[r²SCAN+rVV10] SiO₂ (amorphous, surface OH: 4.1 nm⁻²), band of the Si-I stretch of I bonded to Si (mixed with the skeletal bend at SiH2 bonded to I and O; one mode per cell) at the reacting site after the step O-H* + SiH2I2 → O-SiH2I* + HI, 1.5 nm² cell (remark: one small patch, and a learned potential made the glass; the product may have lower forms; less sure, as it couples to atoms that were held): band composition (share of the assigned motion) = 59 %